First-principles data

With r²SCAN+rVV10, we obtain for the reaction Mo(MeCp)(CO)2(NO) → Mo(MeCp)(CO)(NO)* + CO (Mo(MeCp)(CO)2(NO) = dicarbonyl(methylcyclopentadienyl)(nitrosyl)molybdenum) at a full inhibitor layer of acetylacetone (enol) (bound by Hacac + OH* → C5H7O2* + H2O; 3.6 per nm²), less one molecule per cell, on OH-terminated amorphous Al$_{2}$O$_{3}$ (7.2 OH nm⁻²) (1.11 nm² cell) (remark: one patch of a glass that a learned potential made; the slab has a lower form) a transition-state Bader charge of the reacting O atom of -1.33 e, a transition-state Bader charge of the reacting Mo atom of 1.65 e and a transition-state Bader charge of the reacting C atom of 1.06 e.
With r²SCAN+rVV10, we obtain for the etch step HCl(g) → Cl (on 1 Zr) + H (on 1 O) (HCl splitting its H-Cl bond, starting over Zr and O) on fluorinated monoclinic ZrO2(-111), with 18.0 F per nm² (1.33 nm² cell) (remark: the saddle covers only a later part of the step; the surface is metastable, as it has a lower form; charges from the smooth valence density) a transition-state Bader charge q of the reacting oxygen atom of -1.31 e, a transition-state Bader charge q of the reacting zirconium atom of 2.77 e, a transition-state Bader charge q of the reacting chlorine atom of -0.53 e and a transition-state Bader charge q of the reacting hydrogen atom of 0.55 e.
Calculations on the reaction O-H* + O-W(NtBu)2(NMe2)* → (O)2W(NtBu)2* + HNMe2 (later ligand exchange; following O-H* + W(NtBu)2(NMe2)2 → O-W(NtBu)2(NMe2)* + HNMe2; the grafted W is bonded to one O of the surface) on amorphous SiO$_{2}$ with a surface OH concentration of 4.1 per nm² (1.45 nm² cell) with r²SCAN+rVV10 (remark: one patch of a glass that a learned potential made) yield a transition-state Bader charge of the reacting O atom of -1.57 e, a transition-state Bader charge of the reacting H atom of 0.55 e, a transition-state Bader charge of the reacting W atom of 2.51 e and a transition-state Bader charge of the reacting N atom of -1.21 e.
Calculations on the reaction O-H* + HfI4 → O-HfI3* + HI at a full inhibitor layer of acetylacetone (enol) (bound by Hacac + OH* → C5H7O2* + H2O; 3.3 per nm²) on amorphous HfO2 with 6.7 OH per nm² (1.19 nm² cell) with r²SCAN+rVV10 (remark: a surface atom is drawn up, over an unknown barrier; an unconfirmed saddle; one patch of a glass that a learned potential made) yield a transition-state Bader charge of the reacting O atom of -1.26 e, a transition-state Bader charge of the reacting H atom of 0.21 e, a transition-state Bader charge of the reacting Hf atom of 2.34 e and a transition-state Bader charge of the reacting I atom of -0.28 e.
With r²SCAN+rVV10, we obtain for the reaction O-H* + Hf(NMe2)4 → O-Hf(NMe2)3* + HNMe2 (Hf(NMe2)4 = tetrakis(dimethylamido)hafnium) at a full inhibitor layer of (dimethylamino)trimethylsilane (bound by SiMe3(NMe2) + H* → SiC3H9* + C2H7N; 2.5 per nm²) on disordered RuO$_{2}$ on Ru(0001) with an OH density of 3.8 nm⁻² (ruthenium native-oxide model) (1.57 nm² cell) (remark: a surface atom is drawn up, over an unknown barrier; its electronic state is in doubt; one patch of a glass that a learned potential made) a transition-state Bader charge of the reacting O atom of -1.20 e, a transition-state Bader charge of the reacting H atom of 0.58 e, a transition-state Bader charge of the reacting Hf atom of 2.49 e and a transition-state Bader charge of the reacting N atom of -1.23 e.
With r²SCAN+rVV10, we obtain for the reaction C4H12NSi* + H2 → C4H13NSi + H* at a full inhibitor layer of bis(dimethylamino)dimethylsilane (bound by SiMe2(NMe2)2 + H* → SiC4H12N* + C2H7N; 2.0 per nm²) on β-Si$_{3}$N$_{4}$(0001) with mixed OH/NH termination (6.0 and 6.0 groups per nm², respectively) (1.50 nm² cell) (remark: the slab has a lower form) a transition-state Bader charge of the reacting O atom of -1.54 e and a transition-state Bader charge of the reacting Si atom of 3.02 e.
Calculations on the reaction Ru(EtCp)* + H2 → RuH(EtCp)* + H* (with that H on an atom that held the fragment) on non-crystalline Ta$_{2}$O$_{5}$ with 4.7 OH groups per square nanometre and Ru(EtCp) grafted onto O by reaction of 1,1′-diethylruthenocene with a surface O-H group (EtCpH eliminated) (1.27 nm² cell) with r²SCAN+rVV10 (remark: one patch of a glass that a learned potential made; the slab has a lower form) yield a transition-state Bader charge of the reacting O atom of -1.22 e and a transition-state Bader charge of the reacting Ru atom of 0.69 e.
Calculations on the reaction [CH2O]* + Mo(NtBu)2(NMe2)2 → NMe2* + [CH2O]Mo(NtBu)2(NMe2)* (Mo(NtBu)2(NMe2)2 = bis(tert-butylimido)bis(dimethylamido)molybdenum) at a full inhibitor layer of trimethoxy(propyl)silane (bound by Si(nPr)(OMe)3 → SiC5H13O2* + CH2O* + ½ H2; 2.0 per nm²), less one molecule per cell, on clean Mo(110) surface (1.54 nm² cell) with r²SCAN+rVV10 yield a transition-state Bader charge of the reacting O atom of -1.18 e and a transition-state Bader charge of the reacting N atom of -1.20 e.
Calculations on the reaction C2H5O* + H2 → EtOH + H* at a full inhibitor layer of ethanol (bound by EtOH + OH* → C2H5O* + H2O; 5.6 per nm²) on Cu2O(100) with 5.6 bridging OH per nm² (a model of copper's native oxide) (1.43 nm² cell) with r²SCAN+rVV10 yield a transition-state Bader charge of the reacting O atom of -1.16 e.
With r²SCAN+rVV10, we obtain for the reaction [C2H3O2]* + TiCl4 → Cl* + [C2H3O2]TiCl3* at a full inhibitor layer of acetic acid (bound by AcOH → C2H3O2* + ½ H2; 5.6 per nm²) on clean TiN(100) surface (1.78 nm² cell) (remark: an unconfirmed saddle) a transition-state Bader charge of the reacting O atom of -1.24 e and a transition-state Bader charge of the reacting Cl atom of -0.68 e.